rhombohedral CoF6Li2Mg (R3)
functional: CAM-B3LYP
Hill-averaged shear modulus G_H: 42.08 GPa
VRH-averaged elastic modulus E: 107.9 GPa
elastic modulus C11: 142.8 GPa
elastic modulus C12: 55.96 GPa
elastic modulus C13: 52.45 GPa
elastic modulus C33: 134.7 GPa